Compound & Space group & Case & Functional & Remark & Calculated Eg [eV] \\
\hline
Y5HfZn6 & Immm & - & DFT-HSE06 & - & 0.00 \\
copper mercury aluminum telluride CuHg2AlTe4 & Pmn2_1 & -2% uniaxial strain along [100] & GW (G₀W₀@HSE06) & - & 0.87 \\
K3BSb2 & C2/c & - & HSE12 & - & 1.79 \\
copper aluminum gallium oxide Cu4AlGa3O8 & P1 & - & HSE12 & - & 1.96 \\
BiSbS4 & P1 & P1 order with 50% unlike pairs & HSE06+D3 & doubtful: the cells may differ in a second way, such as a distortion that only some of them made, so their differences needn't come from the stated change & 1.80 \\
hafnium zirconium titanium oxide Hf2ZrTiO8 & P-42m & - & LAK & - & 3.89 \\
Rh4Sb4SeS3 & R3 & - & HSE03 & - & 1.28 \\
magnesium copper fluoride MgCu2F12 & P-4m2 & - & PBE0 & - & 2.33 \\